Task: estimate the RPBE result for Ti diffusion along the coincident-site Cu(111)/Si3N4(0001) heterointerface (β-Si3N4) (surface cell ratio 9:1, misorientation 0°, ε1 = -0.3% and ε2 = -0.3% in Si3N4) (remark: the same calculation in r2SCAN missed its lab check; an idealized interface).
Answer: E_m of the Ti–vacancy complex on Cu sites, ∥ [-101] 1.07 eV and E_m of the Ti–vacancy complex on Cu sites, ∥ [1-21] 1.07 eV